Computed values

## amorphous In-Ga-O with In:Ga = 1:1, O atom (bonded to 3 Ga; 2.88 Å from the defect) at interstitial H (charge -1; as H on metal; nearest metals In at 1.8 Å, Ga at 2.1 Å, In at 2.3 Å, Ga at 3.3 Å and In at 3.4 Å)
HSE06 on r2SCAN geometries results
remark: such values missed their lab check; a learned potential made the glass; usually not the lowest form at this charge
¹⁷O quadrupolar coupling constant C_Q: 5.37 MHz

## Hf0.5Zr0.5O2 on SiO2 (both amorphous), Zr atom (bonded to 7 O at 2.03 to 2.80 Å; 4.9 Å into the amorphous Hf0.5Zr0.5O2 from the interface) in a stack
PBEsol ΔSCF on HSE06 geometries results
remark: atoms' shifts narrowly missed their lab check; one small model of the interface
zirconium 3d binding energy minus its average over the interior of the amorphous Hf0.5Zr0.5O2 layer: -0.21 eV
initial-state contribution to the Zr 3d core-level shift relative to the mean line inside the amorphous Hf0.5Zr0.5O2: -0.23 eV
final-state term of ΔE_B(Zr 3d) relative to the mean line inside the a-Hf0.5Zr0.5O2: 0.02 eV

## In-Ga-Zn oxide (amorphous, 2:3:1 metal atomic ratio), O atom (neighbours Ga at 1.84 Å (which has 4 O), Zn at 1.99 Å (5 O), In at 2.11 Å (5 O); 2.63 Å from the defect) at interstitial H (charge 0; as H on metal; nearest metals Zn at 1.9 Å, Zn at 1.9 Å, In at 2.8 Å, In at 3.0 Å and Ga at 3.2 Å)
HSE06 on r2SCAN geometries results
remark: a learned potential made the glass; this form is never the stable one in HSE06
s-like net spin within the atom's PAW radius: 0.002 electrons
p spin population ρ_p inside the atom's PAW sphere: 0.064 electrons

## amorphous In-Ga-O with In:Ga = 3:1, O atom (neighbours In at 2.17 Å (which has 4 O), In at 2.20 Å (6 O), In at 2.21 Å (5 O), In at 2.42 Å (5 O); 2.63 Å from the defect) at an O vacancy (charge 0; the missing O was bonded to 3 In; nearest metals In at 1.8 Å, In at 2.2 Å, In at 2.3 Å, In at 2.8 Å and Ga at 3.8 Å)
HSE06 on r2SCAN geometries results
remark: such values missed their lab check; a learned potential made the glass
¹⁷O quadrupolar coupling constant C_Q: -3.33 MHz
η_Q: 0.69

## the gas-phase reaction CoCl2(AsH3) → CoCl2 + AsH3
CCSD(T)//PBE0-D3(BJ) results
reaction enthalpy for bond cleavage at 298 K: 44.6 kJ mol⁻¹

## amorphous Ga-Zn-O with Ga:Zn = 1:1, O atom (bonded to 1 Ga and 2 Zn; 3.48 Å from the defect) at an O vacancy holding one H (charge -1; as H on metal; the missing O was bonded to 2 Ga and 2 Zn; nearest metals Ga at 1.3 Å, Zn at 1.8 Å, Zn at 2.1 Å, Zn at 3.2 Å and Zn at 3.4 Å)
HSE06 on r2SCAN geometries results
remark: such values missed their lab check; a learned potential made the glass; metals trap two of the electrons, and in HSE06 such forms are almost never as stable as charge +1
¹⁷O quadrupolar coupling constant C_Q: 4.43 MHz

## SiO2 (amorphous, dried, strained exposed Si, 1.4 free OH/nm²), tricarbonyl(trimethylenemethane)ruthenium adsorbed on a full inhibitor layer of aniline (bound by aniline → C6H6N* + H*; 1.4 per nm²), less one molecule per cell,, 1.45 nm² periodic slab, gas held at 10 Pa
transition-state theory on optB88-vdW//r2SCAN+rVV10 results
remark: not checked against measurements; one patch of a glass that a learned potential made; the slab has a lower form; with estimated vibrations
log10(θ) at adsorption-desorption equilibrium for the intact molecule, 250 °C, reactions ignored: -6.4

## NiAl (Pm-3m), Pt migration by the vacancy mechanism, on Al's site, paired with a vacancy of Al
PBEsol on r2SCAN geometries results
remark: not checked against measurements
solute–vacancy binding enthalpy at 0 K (positive when the pair is bound): 0.34 eV

## bare Ru(0001) surface, reaction Ru(tmm)(CO)3 → Ru(tmm)(CO)2* + CO* (Ru(tmm)(CO)3 = tricarbonyl(trimethylenemethane)ruthenium) at a full inhibitor layer of thiophene (bound by thiophene → C4H4S*; 2.5 per nm²), less one molecule per cell,, 1.57 nm² periodic slab, gas held at 10 Pa
transition-state theory on optB88-vdW//r2SCAN+rVV10 results
remark: not checked against measurements; from a constrained structure, not a true saddle; the inhibitors move aside, over an unknown barrier; the top may be a constrained point on the way into the layer; with estimated vibrations
log k (base 10, k in s⁻¹) for the surface reaction from the adsorbed state at 250 °C: 7.9

## EI fragmentation RhH(CO)3 + e⁻ → [CO]⁺ + RhH(CO)2 + 2e⁻ (gas phase)
r2SCAN-D4//ωB97X-D3(BJ) results
remark: not checked against measurements
thermodynamic energy threshold E_thr at 0 K: 15.51 eV

## Zn and Hf co-doped wurtzite Al0.67Sc0.33N (4.17% and 4.17% of cation sites, respectively), zero external stress, random alloy modelled by one Al28Sc16Hf2Zn2N48 SQS
HSE06 hybrid DFT results
remark: the same calculation in r2SCAN+rVV10 missed its lab check
ε_∞,⊥: 4.89
ε∞ (E ∥ c): 5.15

## the reaction CHCHCHC* + O* → CCHCHC* + OH* on Rh(111)
RPBE//rev-vdW-DF2 results
remark: not checked against measurements
surface reaction energy ΔE, each adsorbate in its own cell: 0.07 eV

## interstitial O2 molecule in a-InGaZnO of composition In:Ga:Zn = 1:3:6, site bordering a void, geometry at charge 0: spin-triplet O2, one O without metal bonds, the other with d(O–Zn) = 2.43 Å
r2SCAN meta-GGA results
remark: a learned potential made the glass; not checked against measurements, and a related check on crystals missed; one site in one model
(-2/0) transition level below the conduction band: 0.31 eV
(-1/0) acceptor level below the conduction band: 0.37 eV
(-2/-1) double acceptor level below the conduction band: 0.26 eV

## O vacancy holding two H in amorphous In-Ga-Zn oxide (In:Ga:Zn = 3:2:1)
DD-PBE0 results
remark: a learned potential made the glass; not checked against measurements
standard deviation over sites of the reaction energy per H for filling the vacancy from H2 gas, charge state 0 empty and 0 filled, Fermi level at the CBM: 0.24 eV
standard deviation over sites of the reaction energy per H for filling the vacancy from H2 gas, charge state +2 empty and 0 filled, Fermi level at the CBM: 0.28 eV

## Sigma 17 (223)[1-10] symmetrical tilt GB in TiC with the NaCl structure
r2SCAN meta-GGA results
remark: not checked against measurements; a lower structure may exist
Griffith work of fracture to the crystal's plain, relaxed surfaces: 7.88 J/m^2

## reaction Ta(Cp)* → Ta(cyclo[CCHCHCHCH])* + H* on Si-terminated TaSi2(10-12)
harmonic transition-state theory on RPBE//rev-vdW-DF2 results
log10 of the rate constant of the forward reaction in s⁻¹ at 200 °C: -6.4
log10 of the rate constant of the forward reaction in s⁻¹ at 300 °C: -3.1
log10 of the rate constant of the forward reaction in s⁻¹ at 400 °C: -0.8
log10 of the reverse reaction rate per site in s⁻¹ at unit coverages and 300 °C: 0.5

## elementary step SiFI2* + * → SiI2* + F* on tetragonal MoSi2(112) with Si termination
RPBE//rev-vdW-DF2 results
remark: only an estimate, as no saddle converged
activation energy (E_a) relative to the adsorbed reactant state: 0.53 eV

## SeF3⁻ formation by electron attachment to gas-phase SeOF3 with loss of a neutral oxygen atom
CCSD(T)//ωB97X-D3(BJ) results
remark: not checked against measurements
thermodynamic energy threshold E_thr at 0 K: -0.52 eV

## the gas-phase dissociation SiHMeCl → SiHMe + Cl
PBE0-D3(BJ)//ωB97X-D3(BJ) results
remark: not checked against measurements
0 K bond dissociation energy: 3.94 eV

## Ge, lanthanum on a lattice site
HSE06 hybrid DFT results
remark: an unsure finite-size correction; spin-orbit coupling matters here, and is left out; less sure for a partly filled d or f shell; this method missed its lab check
(-1/+1) transition level above the valence band: 0.40 eV
(-1/+1) transition level below the conduction band: 0.36 eV

## bare Mo(110) surface, tetrakis(dimethylamido)hafnium adsorbed on a full inhibitor layer of bis(dimethylamino)dimethylsilane (bound by SiMe2(NMe2)2 → SiC6H17N2* + ½ H2; 2.0 per nm²), less one molecule per cell,, 1.54 nm² periodic slab, gas held at 10 Pa
transition-state theory on optB88-vdW//r2SCAN+rVV10 results
remark: not checked against measurements; the inhibitors move aside, over an unknown barrier; with estimated vibrations
log10(θ) at adsorption-desorption equilibrium for the intact molecule, 250 °C, reactions ignored: -5.6

## AlN (P6_3mc, No. 186), ordered alloy with As substituting for 1 of 8 N atoms, wurtzite phase, neutral Al8N7As cell with P3m1 symmetry, under uniaxial tensile stress in the [0001] direction
r2SCAN meta-GGA results
transverse strain ε_⊥ orthogonal to [2-1-10] and the load under an applied tensile strain of 11.2%: -1.5 %
transverse strain ε_⊥ orthogonal to [2-1-10] and the load under an applied tensile strain of 11.9%: -1.5 %

## amorphous InGaZnO4 (cooled at 3 K/ps), Zn atom (bonded to 4 O at 1.93 to 2.13 Å), defect-free, quenched sample 1
r2SCAN with semicore states results
remark: such values missed their lab check; a learned potential made the glass
C_Q(⁶⁷Zn): 29.1 MHz

## amorphous In-Zn-O with In:Zn = 1:5, Zn atom (bonded to 5 O at 2.00 to 2.29 Å), defect-free, melt-quenched sample 2
r2SCAN with semicore states results
remark: such values missed their lab check; a learned potential made the glass
C_Q(⁶⁷Zn): 15.7 MHz

## gas-phase dissociative electron attachment e⁻ + AlH2(NHMe) → AlH(NHMe) + H⁻
CCSD(T)//ωB97X-D3(BJ) results
remark: not checked against measurements
thermodynamic energy threshold E_thr at 0 K: 2.93 eV

## In-Ga-Zn oxide (amorphous, 1:2:1 metal atomic ratio), In atom (neighbours O at 2.14, 2.14, 2.17, 2.18 and 2.23 Å; nearest metal Zn at 2.88 Å; 4.31 Å from the defect) at an O vacancy holding one H (charge 0; as H on metal; the missing O was bonded to 2 In, 1 Ga and 1 Zn; nearest metals In at 1.7 Å, Zn at 1.9 Å, Ga at 2.5 Å, In at 2.7 Å and Zn at 3.9 Å)
r2SCAN meta-GGA results
remark: a learned potential made the glass; this form is never the stable one in HSE06
s-like net spin within the atom's PAW radius: 0.003 electrons
p spin population ρ_p inside the atom's PAW sphere: -0.001 electrons
d-orbital spin population in the atom's PAW sphere: 0.001 electrons

## W_Ga + H near the interface of amorphous HfO2 on amorphous InGa3Zn2O8, 5.8 Å from interface 1 on the amorphous InGa3Zn2O8 side
HSE06 hybrid DFT results
remark: one site in one model; includes a wider rearrangement of the stack; not checked against measurements
binding energy of H relative to interstitial H at 4.9 Å into the amorphous InGa3Zn2O8, positive for bound, E_F at the a-InGa3Zn2O8 VBM: -0.39 eV
H dissociation energy to interstitial H 4.9 Å into a-InGa3Zn2O8, E_F at mid-gap of a-InGa3Zn2O8: -0.39 eV
binding energy versus interstitial H 4.9 Å into amorphous InGa3Zn2O8, positive if bound, n-type limit with E_F at the a-InGa3Zn2O8 CBM: -0.19 eV

## gas-phase fragmentation reaction [Ge(SiCl3)Cl3]⁺ → [SiCl3]⁺ + GeCl3
ωB97M-V//ωB97X-D3(BJ) results
remark: not checked against measurements
0 K dissociation energy: 0.72 eV

## gas-phase reaction InCl2(OEt) → InCl(OEt) + Cl
PBE0-D3(BJ) results
d_reactant(In-Cl), leaving ligand: 2.312 Å
total bond order to the leaving ligand (Wiberg-Mayer analysis): 0.89
relaxed force constant of the bond that breaks: 213 N/m
q_Bader(leaving ligand) in the reactant: -0.57 e
D_e to unrelaxed fragments: 368 kJ mol⁻¹

## bare TiN(100), intact adsorbed BuNH2, coverage 0.86 per nm²
r2SCAN on r2SCAN+rVV10 geometries results
work function after adsorption: 2.07 eV

## amorphous Ga2O3, O atom (neighbours Ga at 1.84 Å (which has 3 O), Ga at 1.88 Å (5 O), Ga at 1.98 Å (3 O); 2.39 Å from the defect) at an O vacancy holding one H (charge 0; as H on metal; the missing O was bonded to 3 Ga; nearest metals Ga at 2.2 Å, Ga at 2.4 Å, Ga at 2.6 Å, Ga at 3.1 Å and Ga at 3.3 Å)
HSE06 on r2SCAN geometries results
remark: a learned potential made the glass; this form is never the stable one in HSE06
s-like net spin within the atom's PAW radius: 0.010 electrons
p spin population ρ_p inside the atom's PAW sphere: 0.048 electrons

## gas-phase dissociation SiH2(nPr) → SiH2 + nPr
B2GP-PLYP-D3(BJ)//ωB97X-D3(BJ) results
remark: not checked against measurements
0 K bond dissociation energy: 2.64 eV